| compound | method | result |
|---|---|---|
| monolayer Mo$_{0.25}$W$_{0.75}$S$_{2}$ stacked on monolayer In2Se3-oct | HSE06 with r2SCAN's spin-orbit shift | calculated bandgap of In$_{2}$Se$_{3}$-oct 1.50 eV; calculated bandgap of Mo$_{0.25}$W$_{0.75}$S$_{2}$ 2.05 eV |
| InOCl on Cu2WS4 | HSE06 with r2SCAN's spin-orbit shift | calculated bandgap of Cu$_{2}$WS$_{4}$ 2.48 eV; calculated bandgap of InOCl 4.25 eV |
| monolayer PtS$_{2}$ stacked on monolayer In2Se3-tet | HSE06 with r2SCAN's spin-orbit shift | calculated bandgap of In$_{2}$Se$_{3}$-tet 1.50 eV; calculated bandgap of PtS$_{2}$ 2.62 eV |
| monolayer PtTe$_{2}$ stacked on monolayer WS$_{2}$ | HSE06 with r2SCAN's spin-orbit shift | calculated bandgap of WS$_{2}$ 2.04 eV; calculated bandgap of PtTe$_{2}$ 0.646 eV |
| monolayer CaI$_{2}$ stacked on monolayer GeI$_{2}$ | HSE06 with r2SCAN's spin-orbit shift | calculated bandgap of GeI$_{2}$ 2.66 eV; calculated bandgap of CaI$_{2}$ 4.65 eV |
| monolayer HfS$_{3}$ stacked on monolayer ZrSe$_{3}$ | HSE06 with r2SCAN's spin-orbit shift | calculated bandgap of ZrSe$_{3}$ 1.22 eV; calculated bandgap of HfS$_{3}$ 1.94 eV |
| CaI2 on PdS2 | HSE06 with r2SCAN's spin-orbit shift | calculated bandgap of PdS$_{2}$ 2.21 eV; calculated bandgap of CaI$_{2}$ 4.65 eV |
| CaI2 on ZrNCl | HSE06 with r2SCAN's spin-orbit shift | calculated bandgap of ZrNCl 2.88 eV; calculated bandgap of CaI$_{2}$ 4.65 eV |
| monolayer WSi$_{2}$N$_{4}$ stacked on monolayer HfSSe | HSE06 with r2SCAN's spin-orbit shift | calculated bandgap of HfSSe 1.41 eV; calculated bandgap of WSi$_{2}$N$_{4}$ 2.73 eV |
| monolayer HfNBr stacked on monolayer BiOBr | HSE06 with r2SCAN's spin-orbit shift | calculated bandgap of BiOBr 3.08 eV; calculated bandgap of HfNBr 2.97 eV |
| monolayer CaI$_{2}$ stacked on monolayer PtO$_{2}$ | HSE06 with r2SCAN's spin-orbit shift | calculated bandgap of PtO$_{2}$ 3.43 eV; calculated bandgap of CaI$_{2}$ 4.65 eV |
| ZrSe2 on HgI2 | HSE06 with r2SCAN's spin-orbit shift | calculated bandgap of HgI$_{2}$ 2.56 eV; calculated bandgap of ZrSe$_{2}$ 1.08 eV |